First-principles data

At the DFT-HSE06 level, the Ti2CSb(11-20) surface (P63/mmc, No. 194) (8.0 Å thick layer) (remark: doubtful: it includes the strain energy of another functional's geometry) shows a γ_surf of 1.72 J m⁻².

At the DFT-r2SCAN level, the TiCoAl(10-10) surface (P-62m, No. 189) (8.0 Å thick layer) shows a γ_surf of 2.26 J m⁻².